Simulation summary

When substitutional Al_Ti in the TiN(001)-electrode/a-HfO2/TiN(001)-electrode stack (outermost electrode layer at interface 1, site coordinated by 5 N + 1 O, 8.6×10¹³ cm⁻²) is calculated with r2SCAN (remark: one site in one model), the minimum bond length at the Al atom (Al–O bond) is 1.86 angstrom and the net atomic charge of Al from Bader analysis is 2.55 e.